Task: estimate the DFT (r2SCAN) result for chalcopyrite silver thiogallate [#122] ((100) in-plane biaxial strain of +3.6%) (remark: doubtful: two programs disagree under PBEsol).
Answer: calculated band gap 1.43 eV
Experiment gives unstrained AgGaS2 (I-42d) a band gap of 2.73 eV.

Q: What does hybrid DFT (HSE06) give for rhombohedral Ca$_2$Rh$_3$Pt [#166] (5 GPa)?
A: The calculated band gap is 0.00 eV.

Task: estimate the rev-vdW-DF2 result for SiSe [P63mc].
Answer: calculated band gap 0.15 eV

Q: What does WC give for monoclinic Pb$_2$HgSn$_3$S$_6$ [#12]?
A: The calculated band gap is 0.20 eV.